Computed values

compound, space group, case, method, remark, result
Cu3AuGa, "Pnma, no. 62", -, r2SCAN, -, E_form -0.08 eV per atom
YCu2Sb2, "Cmcm, no. 63", (151) surface plane, r2SCAN, -, work function φ 4.32 eV
Ti3Ru4Si, R-3m, (10-11) surface, r2SCAN, -, surface energy σ 3.01 J m⁻²
CaLu2O4, Pnma, interstitial Br, r2SCAN, with one O atom pushed out of its site, relaxation volume of one Br interstitial 39.1 Å^3